Calculated properties

1. tetragonal Sn2HgPb2Te5 (No. 99), -1% (001) biaxial strain: LDA (remark: doubtful: the k-mesh, or the interpolation on it, may be too coarse) density of states within about 0.2 eV of the Fermi energy 0.316 states/eV per atom
2. tetragonal copper(I) gallium oxide (No. 99): LDA (VWN) density of states within about 0.2 eV of the Fermi energy 0.344 states/eV per atom, average v_F 5.304 10⁵ m/s
3. hexagonal SnAl3IrMn3 (No. 187), -0.8% (0001) biaxial strain: LDA density of states within about 0.2 eV of the Fermi energy 0.726 states/eV per atom, spin polarization near the Fermi level 20.27 %, largest local magnetic moment (spin contribution) 1.749 Bohr magnetons
4. δ-tungsten mononitride: PBE density of states within about 0.2 eV of the Fermi energy 0.520 states/eV per atom, average v_F 6.981 10⁵ m/s, Voigt–Reuss–Hill shear modulus 165.2 GPa, Hill Young's modulus E_H 432.3 GPa, elastic constant C11 646.1 GPa, elastic constant C12 187.5 GPa [experimental value: WN (phase not stated): Young's modulus = 390 GPa (single crystal)]